{"compound": "IrCo2Ni", "space_group": "P4/mmm", "system": "at 8 GPa", "method": "MACE-MPA-0 (machine-learned potential)", "cell volume per atom [Å³ per atom]": 12}
{"compound": "B2NP", "space_group": "R3m", "method": "MACE-MPA-0 (machine-learned potential)", "cell volume per atom [Å³ per atom]": 9}